Simulation summary

Task: estimate the GAM result for a (100) film of V3C (about 8 Å thick, with Nb for the outermost V).
Answer: work function φ 4.35 eV

Q: What does r²SCAN+SOC give for neutral V_{Sc} in Rh2ScSi in I4/mmm (32-atom cell, from the pure elements) (remark: doubtful: it includes the strain energy of another functional's geometry)?
A: The formation energy is 2.79 eV.

Q: What does DFT-r2SCAN give for the (010) surface plane of EuH2 in Pnma (5.4 Å film)?
A: The maximum atom-resolved spin moment is 6.585 Bohr magnetons.

Task: estimate the HSEsol result for Cu2Zn2MnZr in Imm2.
Answer: magnetization M 0.51 μ_B/atom

Q: What does DFT-HSE06 give for ordered BaGeAs1.5P0.5 in C2?
A: The calculated band-gap energy is 0.70 eV.

Q: What does DFT-r2SCAN give for GaKTe2 in I-42d (remark: doubtful: the cell is unstable against strain in DFT)?
A: The elastic constant C11 is 47.74 GPa, the elastic constant C12 is 18.97 GPa, the elastic constant C13 is 15.05 GPa, the elastic constant C33 is 17.60 GPa and the elastic constant C44 is 10.67 GPa.

Task: estimate the DFT-PBEsol result for Ni substituting for Co (8-fold site) in Co4Ga3Ge in P4/mmm (1 in 16).
Answer: average DOS within approximately ±0.4 eV of the Fermi level 0.583 states/eV per atom, total magnetization of the cell 6.611 Bohr magnetons and maximum atom-resolved spin moment 0.600 Bohr magnetons

Q: What does DFT-PBEsol give for Ge_{Si} (site 3 of 3) in Pt3RhCa2Si4 in C222 (1 in 12)?
A: The average DOS within approximately ±0.4 eV of the Fermi level is 0.385 states/eV per atom.